Calculated properties

Compound & Space group & System & Theory & Result \\
\hline
GaV3O9 & C2/c, no. 15 & - & r2SCAN & magnetization M 0.00 μB/atom \\
ZrIrPt2 & P4/mmm, no. 123 & (212) surface plane & r2SCAN & work function φ 4.52 eV \\